gas-phase dissociation Nb(SiMe3)Cl4 → Nb(SiMe3)Cl3 + Cl by PBE0-D3(BJ)//ωB97X-D3(BJ) (remark: not checked against measurements) => bond dissociation energy at 0 K 3.36 eV
gas-phase dissociation Nb(SiMe3)F4 → Nb(SiMe3)F3 + F by B2GP-PLYP-D3(BJ)//ωB97X-D3(BJ) (remark: not checked against measurements) => bond dissociation energy at 0 K 5.39 eV
gas-phase dissociation Zr(NMe2)3(O2CH) → Zr(NMe2)3 + O2CH by PBE0-D3(BJ)//ωB97X-D3(BJ) (remark: not checked against measurements) => bond dissociation energy at 0 K 5.45 eV
gas-phase dissociation Sn(nBu)Cl2 → Sn(nBu)Cl + Cl by CCSD(T)//ωB97X-D3(BJ) (remark: not checked against measurements) => bond dissociation energy at 0 K 2.49 eV
gas-phase dissociation ScH(NEtMe)2 → Sc(NEtMe)2 + H by r2SCAN-D4//ωB97X-D3(BJ) (remark: not checked against measurements) => bond dissociation energy at 0 K 3.06 eV
gas-phase dissociation PH(NEtMe)2 → PH(NEtMe) + NEtMe by PBE0-D3(BJ)//ωB97X-D3(BJ) (remark: not checked against measurements) => bond dissociation energy at 0 K 2.69 eV
gas-phase dissociation SbMe2Ph → SbMePh + CH3 by ωB97M-V//ωB97X-D3(BJ) (remark: not checked against measurements) => bond dissociation energy at 0 K 2.47 eV
gas-phase dissociation SiMe2(NHtBu) → SiMe(NHtBu) + CH3 by CCSD(T)//ωB97X-D3(BJ) (remark: not checked against measurements) => bond dissociation energy at 0 K 1.96 eV
the gas-phase dissociation ScH(tBu)2 → ScH(tBu) + tBu by r2SCAN-D4//ωB97X-D3(BJ) (remark: not checked against measurements) => bond dissociation energy at 0 K 2.43 eV
gas-phase dissociation MnCp(CO)2(PH3) → MnCp(CO)(PH3) + CO by ωB97M-V//ωB97X-D3(BJ) (remark: not checked against measurements; the double hybrid and the other functionals disagree; a ground state's spin is unsure) => bond dissociation energy at 0 K 1.70 eV
gas-phase dissociation YCl2(NEt2) → YCl2 + NEt2 by ωB97M-V//ωB97X-D3(BJ) (remark: not checked against measurements) => bond dissociation energy at 0 K 3.84 eV
dissociation of gaseous WCl4(NH2) into WCl4 and NH2 by CCSD(T)//ωB97X-D3(BJ) (remark: not checked against measurements) => bond dissociation energy at 0 K 3.15 eV
gas-phase SiF3(hmds) → SiF3 + hmds, hmds: bis(trimethylsilyl)amido by ωB97M-V//ωB97X-D3(BJ) (remark: not checked against measurements) => bond dissociation energy at 0 K 5.45 eV